[r2SCAN+rVV10] methylated amorphous SiO2 as a model for SiOCH, with 2.8 Si–CH3 nm⁻² and 1.4 OH nm⁻², full inhibitor layer of (dimethylamino)dimethyl(octyl)silane (bound by SiMe2(nOct)(NMe2) + H* → SiC10H23* + C2H7N), 1.45 nm² surface unit cell, packing density 0.7 molecules/nm² (remark: one more molecule would fit; one patch of a glass that a learned potential made; the slab may have a lower form): ⟨d(Si–O)⟩ for bonds to the surface = 1.66 Å, Bader charge of the largest adsorbed moiety of a molecule, averaged over the molecules = 0.87 e, dipole moment change per cell with respect to the uninhibited surface (positive end outward = positive) = 0.14 e Å
[r2SCAN+rVV10] hydroxylated rutile SnO2(110), with 4.7 terminal OH and 4.7 bridging OH per nm², inhibitor layer of (dimethylamino)trimethylsilane (bound by SiMe3(NMe2) + H* → SiC3H9* + C2H7N), 1.29 nm² surface unit cell, packing density 0.8 molecules/nm² (remark: this layer may not form): ⟨d(Si–O)⟩ for bonds to the surface = 1.66 Å, Bader charge of the largest adsorbed moiety of a molecule, averaged over the molecules = 0.86 e, dipole moment change per cell with respect to the uninhibited surface (positive end outward = positive) = 0.07 e Å
[r2SCAN+rVV10] amorphous Al2O3 with 7.2 OH/nm², full inhibitor layer of trichloro(propyl)silane (bound by Si(nPr)Cl3 + H* → SiC3H7Cl2* + HCl), 1.11 nm² surface unit cell, packing density 2.7 molecules/nm² (remark: one patch of a glass that a learned potential made; the slab has a lower form): ⟨d(Si–O)⟩ for bonds to the surface = 1.59 Å, Bader charge of the largest adsorbed moiety of a molecule, averaged over the molecules = 0.81 e, dipole moment change per cell with respect to the uninhibited surface (positive end outward = positive) = -0.05 e Å
[r2SCAN+rVV10] β-Si3N4(0001) with 6.0 OH/nm² and 6.0 NH/nm², full inhibitor layer of trimethoxy(propyl)silane (bound by Si(nPr)(OMe)3 + H* → SiC5H13O2* + CH4O), 1.50 nm² surface unit cell, packing density 2.0 molecules/nm² (remark: the slab has a lower form; this layer may not form): ⟨d(Si–O)⟩ for bonds to the surface = 1.62 Å, Bader charge of the largest adsorbed moiety of a molecule, averaged over the molecules = 0.85 e, dipole moment change per cell with respect to the uninhibited surface (positive end outward = positive) = 1.11 e Å
[r2SCAN+rVV10] TiN(111) covered by a complete O layer continuing the N sublattice, with H on one third of the O atoms, inhibitor layer of trimethoxy(propyl)silane (bound by Si(nPr)(OMe)3 + H* → SiC5H13O2* + CH4O), 1.62 nm² surface unit cell, packing density 0.6 molecules/nm²: ⟨d(Si–O)⟩ for bonds to the surface = 1.66 Å, Bader charge of the largest adsorbed moiety of a molecule, averaged over the molecules = 0.90 e, dipole moment change per cell with respect to the uninhibited surface (positive end outward = positive) = 0.22 e Å
[r2SCAN+rVV10] amorphous HfO2 with 6.7 OH/nm², full inhibitor layer of hexamethyldisilazane (bound by SiMe3(NHSiMe3) + H* → SiC3H9* + SiC3H11N), 1.19 nm² surface unit cell, packing density 2.5 molecules/nm² (remark: one patch of a glass that a learned potential made; this layer may not form): ⟨d(Si–O)⟩ for bonds to the surface = 1.66 Å, Bader charge of the largest adsorbed moiety of a molecule, averaged over the molecules = 0.84 e, dipole moment change per cell with respect to the uninhibited surface (positive end outward = positive) = 0.16 e Å
[r2SCAN+rVV10] Cu2O(100) with 5.6 bridging OH per 100 Å² (model for the native oxide on copper), full inhibitor layer of trimethoxy(propyl)silane (bound by Si(nPr)(OMe)3 + H* → SiC5H13O2* + CH4O), 1.43 nm² surface unit cell, packing density 2.1 molecules/nm² (remark: this layer may not form): ⟨d(Si–O)⟩ for bonds to the surface = 1.62 Å, Bader charge of the largest adsorbed moiety of a molecule, averaged over the molecules = 0.80 e, dipole moment change per cell with respect to the uninhibited surface (positive end outward = positive) = 0.44 e Å
[r2SCAN+rVV10] amorphous Ta2O5 with 4.7 OH/nm², inhibitor layer of bis(dimethylamino)dimethylsilane (bound by SiMe2(NMe2)2 + H* → SiC4H12N* + C2H7N), 1.27 nm² surface unit cell, packing density 0.8 molecules/nm² (remark: one patch of a glass that a learned potential made; the slab has a lower form): ⟨d(Si–O)⟩ for bonds to the surface = 1.63 Å, Bader charge of the largest adsorbed moiety of a molecule, averaged over the molecules = 0.92 e, dipole moment change per cell with respect to the uninhibited surface (positive end outward = positive) = 0.18 e Å